Calculated properties

## CaH12O6Br2 in P321, trigonal
LAK results
electron effective mass: 0.41 electron masses